Computed values

Task: estimate the r2SCAN+rVV10 result for rhombohedral BaIn2Sb2 (space group R-3m).
Answer: absorption of a small sphere in water (400 to 700 nm) 8.9 μm²/μm³ and absorption of a small sphere in water (700 to 1350 nm) 1.4 μm²/μm³